Computed values

bare (111) face of copper, reaction RuO4 → RuO3* + O* at a full inhibitor layer of hexafluoroacetylacetone (enol) (bound by Hhfac → C5HO2F6* + ½ H2; 2.7 per nm²), 1.48 nm² cell by optB88-vdW//r²SCAN+rVV10 (remark: not checked against measurements; the inhibitors move aside, over an unknown barrier) → ΔE_rxn (separated reactants → adsorbed products) -1.77 eV
polar orthorhombic (Pca21) HfO2, (111) film at 0% biaxial strain by r²SCAN+rVV10 → crystal density 10.560 g/cc, effective infrared-active mode frequency 312 1/cm
elementary step Al(CH₃)₂Cl* + TiCl₄* → Al(CH₃)₂Cl₂* + TiCl₃* on Al-terminated Al₃Ti(110) by optB88-vdW//rev-vdW-DF2 (remark: the same calculation in rev-vdW-DF2 missed its lab check; an adsorbate has partly split; close to its periodic image, so may depend on the cell's size) → barrier height from the separately adsorbed reactants 0.99 eV
gas-phase dissociative ionization e⁻ + Ta(OMe)5 → Ta(OMe)4⁺ + OCH3 + 2 e⁻ by B2GP-PLYP-D3(BJ)//ωB97X-D3(BJ) (remark: not checked against measurements) → E_th (thermochemical, 0 K) 8.87 eV
solid Al(CH2tBu)2(acac) (CH2tBu has SMILES CC(C)(C)[CH2-]), molecular crystal, space group P-1, 2 formula units per primitive cell, hypothetical packing copied from the In analogue by r²SCAN-D4//rev-vdW-DF2 (remark: the same calculation in rev-vdW-DF2 missed its lab check on differences between like compounds) → static sublimation energy without vibrational contributions 99.1 kJ/mol, estimated sublimation enthalpy ΔH_sub at 298 K (static ΔE_sub − 2RT) 94.1 kJ/mol, D4 vdW part of the vibrationless sublimation energy 66.4 kJ/mol
a free-standing (100) film of 6 cation layers cut from polar orthorhombic (Pca21) Hf0.5Zr0.5O2, polar axis c, Hf and Zr in alternate planes, 1×2 cell, bare, doped with 2 La for Hf and 1 O vacancy per 51 Å² cell, dopants in the outermost cation layer at the face with the lower vacuum level before doping by LDA on r²SCAN+rVV10 geometries (remark: not checked against measurements; the doped film is only metastable) → energy of solution of lanthanum from hexagonal La₂O₃, forming monoclinic HfO₂ -0.581 eV per La, vacuum-level step of the doped film minus that of the undoped film (each as the originally higher-level face minus the other) 1.83 eV
amorphous Al2O3 with 7.2 OH per nm², reaction [C5H9O2]* + Mo(CO)6 → [C5H9O2]Mo(CO)5* + CO at a full inhibitor layer of pivalic acid (bound by tBuCOOH + OH* → C5H9O2* + H2O; 3.6 per nm²), less one molecule per cell,, 1.11 nm² cell by rev-vdW-DF2//r²SCAN+rVV10 (remark: not checked against measurements; one patch of a glass that a learned potential made; the slab has a lower form) → TS energy relative to separated reactants 1.40 eV, energy barrier with respect to the adsorbed state 1.84 eV, ΔE_rxn (separated reactants → adsorbed products) 0.87 eV, ΔE, separated reactants → separated products 1.23 eV
beta-Si₃N₄ [P6₃/m, no. 176], Sn(Si), neutral, 1e20 defects/cm³, averaged over directions by r²SCAN + T-matrix and Boltzmann transport (remark: this method missed its lab check; may not be converged in the phonon mesh; this method makes the pure crystal's conductivity far too high) → lattice thermal conductivity κ_L at 300 K for a boundary mean free path of 20 nm 17.0 W m-1 K-1, lattice thermal conductivity κ_L at 300 K for a boundary mean free path of 100 nm 29.8 W m-1 K-1, lattice thermal conductivity κ_L at 300 K for a boundary mean free path of 1000 nm 44.3 W m-1 K-1